Simulation summary

At the LDA on r2SCAN geometries level, the coherent twin interface on the (111) plane in GaAs in #216 (rotational twin, in-plane biaxial tension, ε = +2%) shows a step in an electron's potential energy across the fault (going towards the cation face) of 0.003 eV.
At the HSE06 on r2SCAN geometries level, the I2 stacking fault on (0001) in GaN in P63mc (under 3% tensile strain along the plane's normal, counting the work against that constant stress) shows a step in an electron's potential energy across the fault (going towards the cation face) of -0.144 eV.
At the PBEsol on r2SCAN geometries level, the coherent twin interface on the (111) plane in ZnTe in #216 (rotational twin, in-plane biaxial tension, ε = +2%) shows a step in an electron's potential energy across the fault (going towards the cation face) of -0.005 eV.
At the PBEsol on r2SCAN geometries level, the coherent twin interface on the (111) plane in InSb in #216 (twinned by rotation, polarity preserved) shows a step in an electron's potential energy across the fault (going towards the cation face) of -0.001 eV.
At the LDA on r2SCAN geometries level, the coherent twin interface on the (111) plane in BP in #216 (twinned by rotation, polarity preserved) shows a step in an electron's potential energy across the fault (going towards the cation face) of -0.049 eV.
According to LDA on r2SCAN geometries, the ISF lying in the (111) plane of ZnS in #216 (ε_⊥ = +3% (tension positive), energies as enthalpies at the resulting constant normal stress) has a step in an electron's potential energy across the fault (going towards the cation face) of 0.004 eV.
According to PBEsol on r2SCAN geometries, the four-layer cubic inclusion on (0001) in BN in #186 (for the two interfaces together) has a step in an electron's potential energy across the fault (going towards the cation face) of -0.172 eV.
At the PBEsol on r2SCAN geometries level, the stacking fault (3,2) on (0001) in SiC in P63mc (4H polytype, Zhdanov numbers counted towards the Si face) shows a step in an electron's potential energy across the fault (going towards the cation face) of -0.062 eV.
At the HSE06 on r2SCAN geometries level, the coherent twin interface on the (111) plane in AlSb in #216 (rotational twin, in-plane biaxial tension, ε = +2%) shows a step in an electron's potential energy across the fault (going towards the cation face) of 0.009 eV.
According to PBEsol on r2SCAN geometries, the growth-type intrinsic stacking fault (I1) on (0001) in ZnO in #186 (ε_zz = −3% (z ∥ plane normal), enthalpy at the corresponding fixed σ_zz) has a step in an electron's potential energy across the fault (going towards the cation face) of -0.101 eV.
According to PBEsol on r2SCAN geometries, the growth-type intrinsic stacking fault (I1) on (0001) in BeO in #186 (in-plane biaxial strain of −2% (negative = compressive)) has a step in an electron's potential energy across the fault (going towards the cation face) of -0.101 eV.
At the LDA on r2SCAN geometries level, the coherent twin boundary on (111) in ZnSe in F-43m (a rotation twin) shows a step in an electron's potential energy across the fault (going towards the cation face) of 0.000 eV.